Computed values

Formula  Case  Method  Remark  Decadic logarithm of the reverse reaction rate constant, k in s⁻¹, at 250 °C
amorphous HfO2 surface with an OH density of 6.7 nm⁻²  reaction [CH3S]* + HfCl4 → Cl* + [CH3S]HfCl3 at a full inhibitor layer of methanethiol (bound by MeSH + OH* → CH3S* + H2O; 3.3 per nm²), less one molecule per cell,, supercell area 1.19 nm², p_gas = 10 Pa  transition-state theory on r2SCAN+rVV10  not checked against measurements; from a constrained structure, not a true saddle; in the adsorbed product the ligand only bridges to the surface; one patch of a glass that a learned potential made; the true top may be higher; with estimated vibrations  6.7